DFT results

Q: What does DFT-LDA give for A15 triniobium tin?
A: The net spin moment is 0.00 μ_B/atom.

Q: What does r2SCAN meta-GGA give for the (130) facet of Sr2F5 in Ibam?
A: The E_surf is 0.52 J/m^2.